Calculated properties

## InGa3AsSb3 (R3m)
PBEsol results
elastic modulus C33: 104.0 GPa
elastic modulus C44: 25.02 GPa
Voigt-Reuss-Hill Poisson ratio ν_VRH: 0.275
empirical-model Hv: 4.088 GPa
v_L (polycrystal): 3.964 km s⁻¹
aggregate shear-wave velocity V_S: 2.207 km s⁻¹